## zinc tin phosphide (ZnSnP₂) (space group P4̄m2, tetragonal), under biaxial strain of -2% in the (001) plane
vdW-DF3-opt1 results
volume: 21.9 Å^3/atom

## ZnTa₃B₈ (space group P6/mmm, hexagonal)
r²SCAN-L results
volume: 9.3 Å^3/atom

## PbSnSSe (space group R3m, rhombohedral)
PBEsol results
volume: 26.0 Å^3/atom

## beryllium selenate (BeSeO₄) (space group I4̄, tetragonal)
MACE-MPA-0 (machine-learned potential) results
volume: 13.6 Å^3/atom

## full-Heusler VRu₂Si, at p = 5 GPa
LDA results
remark: not the ground state
volume: 12.3 Å^3/atom

## Ir₇Ga (space group Fm3̄m, cubic)
HSE12 results
volume: 13.9 Å^3/atom

## RuAuF6 (space group R-3)
MACE-MPA-0 (machine-learned potential) results
remark: not the ground state
volume: 15.6 Å^3/atom

## Ag₂GeTe₃ (space group Cmc2₁, orthorhombic)
r2SCAN results
volume: 31.4 Å^3/atom

## SnHg₃ZnTe₅ (space group R3m, rhombohedral)
PBEsol results
volume: 34.9 Å^3/atom

## Mg₃BeO₄ (space group Cm, monoclinic)
r2SCAN results
volume: 10.5 Å^3/atom

## AuInGe₂O₆ (space group R3, rhombohedral)
SevenNet-0 (machine-learned potential) results
volume: 11.4 Å^3/atom

## Ga₂GeTe (space group I4̄2d, tetragonal)
PBEsol+D3 results
volume: 25.9 Å^3/atom